Relaxed structures from a DFT study of interstitial H near the interface of orthorhombic Hf0.5Zr0.5O2(100) on amorphous Al2O3

They can include metastable forms and reference structures, such as a clean host or a free molecule. Learned potentials proposed many of the starting structures, and made any amorphous part.

A periodic cell (Al54HHf25O181Zr25, net moment 1 μB), relaxed in r2SCAN:
286
Lattice="11.3069 0 0 0.0483 11.343 0 0 0 24.4208" pbc="T T T"
O 7.035 3.834 0.019
O 6.149 1.496 0.089
O 8.509 6.017 0.105
O 3.39 8.186 0.082
O 4.366 10.843 0.128
O 1.352 3.424 0.181
O 4.646 4.501 0.186
O 8.888 2.102 0.445
O 5.751 7.588 0.378
O 10.108 10.13 0.375
O 11.014 6.465 0.495
H 5.624 8.6 0.549
O 1.758 10.975 0.526
Zr 1.873 1.657 1.145
Zr 8.787 4.212 1.138
Zr 4.053 6.385 1.055
Zr 6.347 11.018 1.064
Zr 11.093 8.342 1.231
Hf 0.993 5.074 1.414
Hf 5.53 2.986 1.469
Hf 7.621 7.246 1.49
Hf 3.224 9.737 1.461
Hf 9.854 0.62 1.56
O 3.745 1.844 1.817
O 10.589 4.001 2.049
O 6.015 5.953 2.023
O 8.174 10.899 1.968
O 1.523 8.592 2.082
O 9.433 7.943 2.423
O 0.386 1.144 2.513
O 2.757 5.649 2.505
O 7.295 3.371 2.559
O 4.998 10.239 2.58
O 6.014 1.219 2.747
O 3.869 7.968 2.701
O 1.582 3.423 2.789
O 8.385 5.672 2.773
O 10.563 10.269 2.862
O 0.344 6.399 3.086
O 7.049 8.535 3.075
O 2.594 10.953 3.127
O 9.358 1.748 3.222
O 4.843 3.924 3.21
Zr 8.79 9.668 3.719
Zr 4.304 0.641 3.766
Zr 11.116 2.89 3.792
Zr 6.565 5.125 3.812
Zr 2.097 7.43 3.791
Hf 7.528 1.838 4.102
Hf 3.046 4.079 4.114
Hf 9.86 6.368 4.087
Hf 5.294 8.669 4.101
Hf 0.78 10.903 4.114
O 3.123 2.03 4.64
O 5.395 6.593 4.612
O 0.921 8.856 4.65
O 7.676 11.106 4.63
O 9.978 4.339 4.661
O 0.115 1.282 5.149
O 2.39 5.822 5.118
O 9.191 8.097 5.095
O 6.911 3.541 5.18
O 4.653 10.398 5.176
O 5.78 1.302 5.403
O 1.28 3.554 5.42
O 8.073 5.838 5.368
O 3.538 8.127 5.371
O 10.332 10.37 5.437
O 8.813 2.017 5.841
O 4.315 4.282 5.845
O 11.111 6.562 5.816
O 6.593 8.833 5.8
O 2.06 11.08 5.852
Zr 1.929 1.793 6.431
Zr 8.723 4.092 6.418
Zr 4.215 6.357 6.398
Zr 10.994 8.633 6.414
Zr 6.486 10.9 6.417
Hf 9.962 0.614 6.74
Hf 0.946 5.143 6.735
Hf 7.757 7.418 6.715
Hf 5.477 2.88 6.761
Hf 3.246 9.698 6.762
O 6.068 6.24 7.227
O 3.77 1.712 7.31
O 10.563 3.978 7.306
O 1.527 8.572 7.296
O 8.302 10.809 7.317
O 2.727 5.659 7.71
O 0.439 1.105 7.758
O 7.251 3.407 7.778
O 9.517 7.943 7.771
O 5.045 10.193 7.829
O 8.441 5.673 7.991
O 3.899 7.951 8.002
O 10.641 10.198 8.04
O 6.134 1.152 8.06
O 1.598 3.39 8.07
O 9.387 1.756 8.499
O 4.887 3.978 8.502
O 0.372 6.282 8.463
O 7.155 8.498 8.454
O 2.678 10.803 8.512
Zr 6.62 5.159 9.028
Zr 2.124 7.38 9.021
Zr 4.384 0.577 9.076
Zr 11.095 2.861 9.074
Zr 8.833 9.707 9.101
Hf 0.813 10.818 9.314
Hf 7.598 1.852 9.443
Hf 3.089 4.003 9.381
Hf 9.88 6.387 9.364
Hf 5.382 8.583 9.42
O 5.366 6.535 9.827
O 3.186 1.968 9.949
O 0.935 8.807 9.921
O 10.046 4.361 9.998
O 7.707 11.173 9.982
O 0.186 1.188 10.332
O 2.441 5.727 10.256
O 6.993 3.586 10.383
O 9.308 8.107 10.427
O 4.742 10.33 10.53
O 8.056 5.89 10.556
O 10.305 10.431 10.638
O 1.301 3.477 10.743
O 3.528 8.063 10.677
O 5.732 1.341 10.751
O 6.794 8.895 11.008
O 8.881 2.017 11.181
O 4.356 4.23 11.24
O 11.124 6.596 11.194
O 2.111 10.915 11.204
Zr 1.881 1.552 11.56
Zr 8.623 4.17 11.681
Zr 4.114 6.277 11.654
Zr 11.072 8.751 11.665
Zr 6.523 10.864 11.743
Hf 0.815 5.053 11.921
Hf 7.894 7.426 11.978
Hf 3.402 9.546 12.13
Hf 10.008 0.607 12.183
Hf 5.352 2.752 12.233
O 5.921 6.836 12.35
O 10.458 4.108 12.668
O 8.461 10.666 12.706
O 3.445 1.966 12.774
O 2.373 5.934 12.751
O 1.522 8.533 12.802
O 0.388 1.62 12.96
O 7.102 3.413 13
O 8.334 5.72 13.116
O 9.694 8.077 13.145
O 11.129 10.354 13.118
O 5.207 9.829 13.193
O 6.181 0.946 13.262
O 3.839 7.718 13.459
O 7.392 8.284 13.829
O 9.41 1.957 13.925
O 1.391 3.869 13.886
Al 5.652 7.772 13.923
O 2.881 10.449 13.915
Al 10.968 2.959 13.952
Al 2.135 7.16 14.07
Al 8.693 9.513 14.097
Al 2.918 2.912 14.188
O 4.447 3.798 14.152
Al 1.213 9.916 14.202
Al 7.896 2.708 14.392
O 0.34 6.352 14.482
Al 7.715 5.726 14.775
O 5.961 6.074 14.801
Al 10.21 7.353 14.761
Al 6.42 0.366 14.904
Al 4.242 9.948 15.013
Al 4.527 5.152 15.249
O 1.597 8.421 15.3
O 7.813 10.587 15.272
O 8.136 4.126 15.427
Al 1.005 4.934 15.409
O 2.804 5.799 15.376
O 10.066 9.06 15.398
O 5.31 8.53 15.507
O 6.942 1.876 15.583
O 2.363 2.142 15.567
O 10.856 3.82 15.584
O 0.796 10.989 15.631
O 8.935 6.614 15.733
O 5.076 11.319 15.831
Al 1.665 0.924 16.499
O 3.273 9.912 16.535
Al 9.428 3.926 16.644
Al 11.042 9.97 16.586
O 4.499 4.89 17.01
Al 6.161 8.146 17.018
Al 2.235 8.63 16.957
Al 8.234 10.313 16.97
O 1.205 5.198 17.226
Al 7.296 2.031 17.288
O 9.064 2.301 17.305
O 7.888 8.637 17.333
O 6.68 6.453 17.417
O 9.84 10.903 17.434
Al 2.951 5.657 17.488
Al 4.348 10.977 17.515
O 0.474 1.424 17.728
Al 8.595 6.849 17.694
O 7.296 0.295 17.757
O 2.796 0.632 17.84
O 3.116 7.379 17.786
O 0.758 9.197 17.808
O 9.112 5.031 17.944
O 5.376 9.395 17.972
O 6.454 3.265 18.121
Al 5.945 4.949 18.07
Al 10.125 1.181 18.22
O 10.394 7.165 18.159
Al 0.218 5.839 18.566
O 5.064 0.28 19.016
Al 1.647 1.113 19.147
O 3.146 5.358 19.312
Al 0.048 8.331 19.25
Al 6.909 0.054 19.469
O 1.217 6.991 19.482
O 8.13 6.669 19.583
O 1.683 2.862 19.741
Al 5.023 9.186 19.659
O 10.224 2.086 19.779
O 10.88 4.743 19.789
Al 3.07 7.24 19.781
O 5.968 5.049 19.859
Al 9.056 5.068 19.914
O 3.235 9.212 19.857
O 0.542 11.2 19.919
O 8.805 0.134 19.981
O 4.998 7.46 19.962
O 9.805 8.898 20.044
Al 3.054 3.898 20.249
O 6.826 1.57 20.34
O 4.458 2.861 20.266
Al 6.326 3.336 20.347
O 8.168 3.623 20.289
Al 4.428 1.111 20.419
Al 0.086 3.199 20.405
O 6.408 10.032 20.443
O 2.753 0.573 20.49
Al 8.618 1.908 20.629
Al 10.29 10.563 20.622
Al 6.374 6.587 20.658
Al 2.042 10.268 20.707
O 0.784 8.977 20.923
Al 8.924 7.595 21.015
O 9.264 5.885 21.585
O 7.311 7.91 21.57
O 2.952 7.218 21.799
O 2.496 4.329 21.942
O 4.913 0.387 21.996
O 0.203 2.774 22.119
Al 6.153 10.421 22.14
O 6.252 3.271 22.211
Al 0.203 8.13 22.34
O 8.766 1.973 22.389
O 0.381 6.369 22.445
O 2.698 10.146 22.415
O 10.365 10.665 22.386
O 5.95 6.127 22.499
Al 2.063 5.939 22.637
O 9.747 8.15 22.602
O 5.243 8.964 22.613
Al 3.517 8.595 22.797
Al 1.755 3.029 22.93
Al 3.553 0.182 23.129
Al 6.543 7.759 23.141
O 7.496 10.743 23.203
Al 5.875 4.582 23.3
Al 9.991 5.894 23.266
O 2.668 1.642 23.408
Al 7.334 2.311 23.433
Al 10.18 2.428 23.399
Al 8.983 9.679 23.404
O 10.01 4.162 23.795
O 0.709 8.91 23.801
Al 0.287 10.71 23.81
O 11.147 1.13 24.266
O 7.855 8.52 24.276
O 2.341 5.83 24.37

A periodic cell (Al54HHf25O181Zr25, charge +1), relaxed in HSE06:
286
Lattice="11.3069 0 0 0.0483 11.343 0 0 0 24.4208" pbc="T T T"
O 6.168 1.643 0.089
O 4.761 4.618 0.118
O 3.512 8.228 0.089
O 4.498 10.775 0.065
O 1.407 3.446 0.156
O 8.621 6.104 0.176
O 5.983 7.309 0.168
O 8.928 2.146 0.418
O 8.13 8.848 0.438
O 10.227 10.159 0.399
O 11.132 6.484 0.519
O 1.868 11.029 0.483
Zr 4.175 6.476 1.036
Zr 6.332 11.224 1.006
Zr 1.924 1.699 1.125
Zr 8.867 4.24 1.139
H 8.271 9.595 1.075
Zr 11.098 8.345 1.222
Hf 1.098 5.102 1.421
Hf 9.905 0.633 1.529
Hf 5.552 3.123 1.457
Hf 7.583 7.178 1.54
Hf 3.249 9.762 1.464
O 3.804 1.867 1.768
O 8.162 10.932 1.899
O 10.652 4.044 2.044
O 1.525 8.641 2.074
O 5.951 6.018 2.152
O 0.434 1.159 2.468
O 7.317 3.422 2.521
O 2.851 5.678 2.5
O 9.549 7.909 2.541
O 5.084 10.27 2.467
O 6.063 1.257 2.695
O 3.887 8.033 2.705
O 1.639 3.43 2.772
O 8.378 5.672 2.806
O 10.527 10.346 2.902
O 0.434 6.367 3.12
O 7.117 8.542 3.096
O 2.656 10.977 3.118
O 9.398 1.8 3.173
O 4.884 3.917 3.228
Zr 4.349 0.669 3.746
Zr 11.156 2.906 3.767
Zr 2.13 7.441 3.783
Zr 8.835 9.648 3.791
Zr 6.591 5.133 3.876
Hf 7.583 1.856 4.079
Hf 3.079 4.107 4.114
Hf 9.913 6.379 4.091
Hf 5.349 8.677 4.094
Hf 0.814 10.904 4.104
O 3.188 2.043 4.627
O 0.96 8.865 4.65
O 7.738 11.135 4.611
O 10.027 4.335 4.658
O 5.462 6.637 4.659
O 0.157 1.293 5.11
O 2.438 5.849 5.118
O 9.225 8.104 5.139
O 4.705 10.416 5.114
O 6.96 3.54 5.164
O 5.822 1.311 5.37
O 1.333 3.563 5.404
O 8.118 5.836 5.382
O 3.583 8.144 5.367
O 10.383 10.366 5.452
O 8.859 2.034 5.813
O 4.377 4.323 5.825
O 11.15 6.584 5.816
O 6.65 8.878 5.789
O 2.104 11.104 5.828
Zr 1.954 1.798 6.411
Zr 8.761 4.091 6.413
Zr 4.237 6.38 6.403
Zr 11.024 8.633 6.428
Zr 6.514 10.915 6.4
Hf 9.985 0.623 6.731
Hf 5.497 2.885 6.747
Hf 0.975 5.15 6.732
Hf 7.779 7.425 6.727
Hf 3.267 9.709 6.747
O 6.086 6.273 7.24
O 3.785 1.736 7.301
O 10.589 4 7.306
O 1.549 8.605 7.304
O 8.319 10.839 7.312
O 0.462 1.123 7.723
O 7.267 3.422 7.741
O 2.747 5.682 7.696
O 9.54 7.957 7.778
O 5.058 10.218 7.788
O 6.144 1.163 8.04
O 8.456 5.68 7.988
O 3.909 7.967 7.998
O 10.651 10.212 8.038
O 1.618 3.401 8.058
O 7.177 8.528 8.447
O 9.412 1.782 8.476
O 4.91 3.988 8.486
O 0.397 6.302 8.452
O 2.701 10.824 8.496
Zr 6.638 5.158 9.01
Zr 2.139 7.38 9.013
Zr 4.397 0.583 9.056
Zr 11.119 2.867 9.053
Zr 8.856 9.712 9.089
Hf 0.838 10.809 9.303
Hf 7.617 1.843 9.422
Hf 3.116 3.994 9.378
Hf 9.898 6.387 9.362
Hf 5.397 8.572 9.41
O 5.394 6.535 9.826
O 0.95 8.806 9.922
O 3.208 1.963 9.953
O 10.089 4.363 10.006
O 7.721 11.166 9.979
O 2.473 5.73 10.233
O 0.211 1.192 10.289
O 7.049 3.589 10.327
O 9.307 8.114 10.416
O 8.079 5.878 10.545
O 4.75 10.332 10.507
O 10.318 10.431 10.631
O 5.748 1.346 10.73
O 1.317 3.478 10.729
O 3.54 8.056 10.664
O 6.787 8.893 11.007
O 8.896 2.014 11.165
O 4.374 4.227 11.232
O 11.132 6.607 11.178
O 2.116 10.92 11.196
Zr 1.865 1.552 11.536
Zr 4.1 6.269 11.64
Zr 11.063 8.749 11.646
Zr 8.619 4.148 11.656
Zr 6.513 10.854 11.709
Hf 0.785 5.041 11.905
Hf 7.871 7.407 11.959
Hf 3.389 9.53 12.12
Hf 9.998 0.599 12.182
Hf 5.307 2.717 12.246
O 5.899 6.831 12.341
O 10.439 4.11 12.665
O 2.351 5.911 12.733
O 8.434 10.672 12.705
O 3.396 1.968 12.777
O 1.504 8.525 12.786
O 0.37 1.634 12.929
O 7.088 3.37 12.971
O 8.308 5.692 13.097
O 9.667 8.073 13.11
O 11.113 10.34 13.108
O 6.094 0.901 13.229
O 5.199 9.78 13.183
O 3.809 7.692 13.434
O 7.382 8.243 13.828
O 9.407 1.956 13.916
O 1.344 3.866 13.919
Al 5.622 7.792 13.892
O 2.865 10.421 13.909
Al 10.946 2.965 13.956
Al 2.101 7.148 14.046
O 4.392 3.785 14.147
Al 8.659 9.496 14.073
Al 2.865 2.894 14.202
Al 1.193 9.897 14.19
Al 7.892 2.701 14.374
O 0.297 6.355 14.456
Al 7.667 5.707 14.737
Al 10.163 7.341 14.712
O 5.92 6.064 14.795
Al 6.373 0.316 14.86
Al 4.198 9.919 15.021
Al 4.46 5.164 15.202
O 1.563 8.407 15.285
O 7.759 10.538 15.251
O 8.07 4.113 15.437
Al 0.937 4.951 15.408
O 2.744 5.806 15.368
O 10.013 9.033 15.382
O 6.962 1.803 15.524
O 5.26 8.501 15.498
O 2.309 2.095 15.561
O 10.781 3.849 15.601
O 0.766 10.953 15.63
O 8.908 6.581 15.711
O 5.045 11.288 15.828
Al 1.633 0.882 16.508
O 3.22 9.901 16.541
Al 10.99 9.948 16.565
Al 9.35 3.938 16.68
Al 2.17 8.62 16.949
Al 8.188 10.271 16.939
O 4.434 4.877 16.957
Al 6.1 8.115 17.007
Al 7.297 1.951 17.224
O 1.138 5.235 17.224
O 9.043 2.287 17.323
O 7.84 8.593 17.308
O 6.642 6.428 17.439
O 9.784 10.87 17.413
Al 2.9 5.657 17.47
Al 4.315 10.95 17.51
Al 8.549 6.849 17.589
O 7.248 0.24 17.745
O 0.431 1.352 17.743
O 3.056 7.377 17.782
O 0.67 9.146 17.802
O 2.778 0.628 17.851
Al 5.924 4.831 17.912
O 6.411 3.169 17.998
O 8.95 5.064 17.985
O 5.334 9.365 17.957
Al 10.076 1.132 18.257
O 10.274 7.138 18.257
Al 0.181 5.853 18.591
O 5.023 0.163 19.071
Al 1.608 1.107 19.148
O 3.077 5.356 19.296
Al 11.279 8.325 19.294
Al 6.904 0.027 19.466
O 1.162 7.008 19.49
O 1.654 2.869 19.716
O 5.802 4.903 19.68
Al 3.009 7.259 19.75
Al 4.988 9.237 19.656
O 10.201 2.123 19.774
O 10.808 4.755 19.783
O 7.896 6.758 19.839
O 8.824 0.161 19.927
O 4.95 7.48 19.914
O 3.193 9.212 19.858
O 0.492 11.187 19.947
Al 8.995 5.131 19.972
Al 3.047 3.88 20.218
O 9.752 8.866 20.168
O 6.833 1.557 20.311
O 4.425 2.795 20.263
Al 6.269 3.282 20.33
O 8.096 3.671 20.283
Al 4.379 1.051 20.433
Al 0.069 3.225 20.396
Al 6.218 6.405 20.369
O 6.463 9.973 20.431
O 2.698 0.569 20.495
Al 8.605 1.956 20.602
Al 2 10.266 20.706
Al 10.248 10.552 20.652
O 0.754 8.972 20.946
Al 8.862 7.646 21.21
O 9.265 5.939 21.626
O 2.93 7.22 21.803
O 2.543 4.308 21.926
O 4.931 0.314 21.97
O 0.225 2.797 22.105
O 6.253 3.313 22.192
O 6.11 6.14 22.17
O 7.657 8.535 22.215
Al 6.206 10.336 22.156
O 8.781 2.012 22.363
Al 0.289 8.082 22.383
O 5.13 8.918 22.448
O 2.663 10.182 22.411
O 10.252 10.588 22.41
O 0.448 6.318 22.453
Al 2.119 5.9 22.654
O 9.888 8.003 22.848
Al 3.42 8.617 22.797
Al 1.788 3.016 22.907
Al 6.306 7.713 22.966
Al 3.579 0.168 23.132
Al 5.985 4.689 23.234
Al 10.057 5.979 23.307
O 2.739 1.659 23.399
Al 7.382 2.41 23.415
Al 10.207 2.469 23.385
Al 8.915 9.588 23.357
O 7.361 10.779 23.428
O 10.032 4.208 23.787
O 0.833 8.933 23.793
Al 0.326 10.703 23.799
O 11.183 1.139 24.214
O 7.133 3.95 24.381
O 2.449 5.859 24.378

A periodic cell (Al54HHf25O181Zr25, charge +1), relaxed in HSE06:
286
Lattice="11.3069 0 0 0.0483 11.343 0 0 0 24.4208" pbc="T T T"
O 7.043 3.906 -0.001
O 6.201 1.552 0.099
O 8.573 6.055 0.128
O 3.444 8.223 0.09
O 4.491 10.755 0.071
O 1.374 3.477 0.156
O 4.652 4.515 0.219
O 5.965 7.439 0.212
O 8.913 2.129 0.426
O 8.384 8.761 0.417
O 10.275 10.254 0.373
O 11.053 6.503 0.538
O 1.887 11.034 0.483
Zr 4.139 6.464 1.044
H 8.335 9.528 1.042
Zr 1.893 1.74 1.132
Zr 8.825 4.214 1.138
Zr 6.296 11.181 1.09
Zr 11.039 8.368 1.234
Hf 1.05 5.125 1.419
Hf 9.909 0.655 1.545
Hf 5.531 3.06 1.488
Hf 7.581 7.169 1.503
Hf 3.226 9.745 1.475
O 3.785 1.815 1.785
O 8.158 10.9 1.844
O 10.617 4.019 2.036
O 5.94 6 2.119
O 1.484 8.623 2.066
O 0.434 1.145 2.49
O 7.305 3.389 2.545
O 2.827 5.675 2.496
O 5.047 10.249 2.494
O 9.547 7.884 2.6
O 6.043 1.215 2.721
O 3.864 8.013 2.7
O 1.621 3.425 2.759
O 8.359 5.66 2.781
O 10.505 10.326 2.892
O 0.419 6.326 3.145
O 7.098 8.545 3.058
O 2.633 10.931 3.147
O 9.383 1.779 3.196
O 4.87 3.898 3.235
Zr 4.308 0.645 3.777
Zr 11.143 2.903 3.776
Zr 2.103 7.431 3.787
Zr 8.82 9.623 3.804
Zr 6.579 5.121 3.857
Hf 7.569 1.847 4.108
Hf 3.06 4.103 4.116
Hf 9.889 6.365 4.107
Hf 5.337 8.654 4.098
Hf 0.79 10.892 4.118
O 3.158 2.035 4.625
O 5.443 6.617 4.644
O 7.718 11.118 4.6
O 9.996 4.314 4.657
O 0.935 8.85 4.653
O 0.135 1.289 5.122
O 2.422 5.842 5.12
O 4.692 10.397 5.127
O 6.936 3.54 5.176
O 9.204 8.098 5.162
O 5.805 1.299 5.381
O 1.313 3.559 5.398
O 8.102 5.829 5.372
O 3.569 8.131 5.365
O 10.369 10.357 5.454
O 8.83 2.02 5.827
O 4.348 4.308 5.829
O 11.128 6.572 5.824
O 6.639 8.86 5.776
O 2.089 11.098 5.832
Zr 1.937 1.794 6.421
Zr 8.742 4.087 6.422
Zr 4.224 6.368 6.406
Zr 11.009 8.624 6.441
Zr 6.503 10.902 6.408
Hf 9.973 0.615 6.743
Hf 0.962 5.144 6.74
Hf 7.77 7.415 6.736
Hf 5.483 2.88 6.757
Hf 3.255 9.699 6.753
O 6.074 6.259 7.234
O 3.771 1.726 7.297
O 10.576 3.988 7.301
O 1.538 8.594 7.304
O 8.307 10.825 7.31
O 0.453 1.114 7.73
O 2.738 5.674 7.7
O 7.258 3.415 7.753
O 9.533 7.947 7.791
O 5.051 10.209 7.79
O 6.133 1.157 8.047
O 8.445 5.675 7.985
O 3.9 7.96 7.997
O 10.639 10.207 8.043
O 1.606 3.397 8.057
O 7.166 8.524 8.441
O 9.403 1.772 8.48
O 4.9 3.984 8.487
O 0.389 6.295 8.454
O 2.693 10.813 8.497
Zr 6.63 5.153 9.018
Zr 2.132 7.378 9.02
Zr 4.388 0.575 9.063
Zr 11.107 2.861 9.061
Zr 8.844 9.706 9.104
Hf 0.83 10.806 9.312
Hf 7.609 1.841 9.434
Hf 3.105 3.994 9.382
Hf 9.892 6.384 9.371
Hf 5.391 8.571 9.417
O 5.387 6.532 9.822
O 3.202 1.962 9.945
O 0.945 8.803 9.925
O 10.073 4.358 9.996
O 7.72 11.167 9.982
O 2.463 5.729 10.239
O 0.208 1.191 10.293
O 7.03 3.587 10.343
O 9.306 8.112 10.425
O 8.073 5.88 10.544
O 4.75 10.33 10.506
O 10.316 10.427 10.635
O 5.745 1.338 10.738
O 1.313 3.477 10.727
O 3.539 8.056 10.664
O 6.794 8.897 10.997
O 8.893 2.015 11.163
O 4.369 4.231 11.228
O 11.128 6.602 11.18
O 2.117 10.923 11.193
Zr 1.867 1.552 11.539
Zr 4.106 6.273 11.643
Zr 8.617 4.155 11.665
Zr 11.062 8.747 11.659
Zr 6.513 10.854 11.726
Hf 0.8 5.045 11.908
Hf 7.877 7.413 11.97
Hf 3.393 9.533 12.124
Hf 9.994 0.6 12.188
Hf 5.324 2.729 12.238
O 5.902 6.843 12.335
O 10.444 4.113 12.655
O 2.362 5.926 12.732
O 8.44 10.668 12.71
O 3.412 1.975 12.76
O 1.51 8.531 12.787
O 0.373 1.631 12.929
O 7.097 3.376 12.969
O 8.305 5.7 13.095
O 9.677 8.073 13.127
O 11.121 10.345 13.107
O 6.13 0.916 13.246
O 5.202 9.802 13.171
O 3.819 7.707 13.437
O 7.382 8.26 13.825
O 9.405 1.957 13.91
Al 10.953 2.966 13.94
O 1.364 3.872 13.888
Al 5.63 7.781 13.903
O 2.874 10.43 13.91
O 4.419 3.794 14.14
Al 2.115 7.153 14.052
Al 8.667 9.502 14.091
Al 2.889 2.912 14.179
Al 1.202 9.903 14.191
Al 7.886 2.697 14.377
O 0.316 6.358 14.466
Al 10.181 7.347 14.742
Al 7.682 5.725 14.751
O 5.929 6.071 14.781
Al 6.392 0.336 14.884
Al 4.213 9.929 15.023
Al 4.49 5.156 15.224
O 1.578 8.414 15.284
O 7.783 10.562 15.271
O 8.09 4.121 15.408
Al 0.97 4.947 15.4
O 2.771 5.8 15.364
O 10.031 9.052 15.387
O 2.346 2.112 15.538
O 5.28 8.517 15.499
O 6.949 1.834 15.557
O 10.817 3.839 15.572
O 0.783 10.969 15.626
O 8.916 6.593 15.719
O 5.061 11.291 15.836
Al 1.675 0.896 16.481
O 3.239 9.904 16.542
Al 9.381 3.942 16.625
Al 11.009 9.965 16.567
Al 2.188 8.624 16.947
O 4.463 4.886 16.984
Al 6.129 8.132 17.009
Al 8.207 10.295 16.966
O 1.172 5.21 17.217
Al 7.293 1.988 17.262
O 9.053 2.299 17.271
O 7.857 8.619 17.329
O 6.651 6.437 17.394
O 9.815 10.905 17.425
Al 2.922 5.657 17.479
Al 4.337 10.95 17.521
O 0.481 1.418 17.701
Al 8.548 6.832 17.678
O 7.278 0.268 17.779
O 2.803 0.637 17.831
O 3.057 7.378 17.787
O 0.695 9.163 17.793
O 9.026 5.019 17.944
Al 5.937 4.895 17.993
O 5.343 9.367 17.976
O 6.428 3.215 18.067
Al 10.132 1.194 18.167
O 10.332 7.128 18.19
Al 0.2 5.833 18.572
O 5.036 0.192 19.066
Al 1.643 1.122 19.123
Al 11.284 8.312 19.247
O 3.096 5.359 19.302
Al 6.904 0.014 19.5
O 1.165 6.998 19.496
O 8.042 6.665 19.605
O 10.189 2.065 19.746
O 1.661 2.865 19.725
Al 4.979 9.198 19.671
O 10.837 4.721 19.765
O 5.929 4.991 19.767
Al 3.017 7.249 19.764
Al 9.019 5.066 19.902
O 4.945 7.454 19.926
O 3.187 9.214 19.882
O 0.515 11.209 19.892
O 8.765 0.101 20.046
O 9.739 8.871 20.075
Al 3.035 3.901 20.239
O 6.8 1.554 20.325
O 4.431 2.842 20.278
Al 6.299 3.309 20.327
O 8.14 3.614 20.3
Al 4.404 1.088 20.433
Al 0.058 3.181 20.374
O 2.722 0.58 20.477
Al 6.317 6.525 20.529
O 6.412 9.977 20.473
Al 8.594 1.888 20.619
Al 10.28 10.543 20.617
Al 1.984 10.293 20.68
O 0.704 9.008 20.913
Al 8.828 7.589 21.054
O 9.253 5.901 21.576
O 7.2 7.777 21.666
O 2.833 7.256 21.802
O 2.469 4.347 21.931
O 4.883 0.351 22.008
O 0.2 2.775 22.093
O 6.248 3.237 22.212
Al 6.085 10.346 22.164
O 5.644 5.976 22.299
Al 0.144 8.138 22.331
O 8.768 1.958 22.387
O 2.553 10.236 22.439
O 10.383 10.693 22.389
O 0.332 6.38 22.476
O 5.018 8.94 22.469
O 9.672 8.188 22.631
Al 2.024 5.945 22.653
Al 3.299 8.644 22.805
Al 1.752 3.037 22.909
Al 6.049 7.575 22.93
Al 3.534 0.185 23.171
Al 5.801 4.544 23.27
Al 9.975 5.888 23.26
O 7.418 10.525 23.285
O 2.719 1.694 23.422
Al 7.375 2.394 23.428
Al 10.2 2.437 23.378
Al 9.084 9.754 23.406
O 9.997 4.166 23.778
O 0.731 8.91 23.771
Al 0.412 10.743 23.774
O 11.223 1.187 24.254
O 2.389 5.882 24.373
